First-principles data

When a Si dangling bond (backed by three O) near the interface of SiO2 on Si0.75Ge0.25(001) strained to Si (3.6 Å into the amorphous SiO2 from interface 2) is calculated with r2SCAN meta-GGA (remark: one site in one model; shallow levels aren't counted), the stable charge across the gap of Si0.75Ge0.25 is 0.00 e.

We ran HISS on a Si dangling bond (backed by two Ge and one Si) with N in place of the Si near the interface of HfO2/SiO2 on Si0.75Ge0.25(001) strained to Si (0.6-Å depth in Si0.75Ge0.25 relative to interface 4, where the lower (001) face of Si0.75Ge0.25 meets SiO2) (remark: one site in one model; shallow levels aren't counted) and found that its stable charge across the gap of Si0.75Ge0.25 is 0.00 e.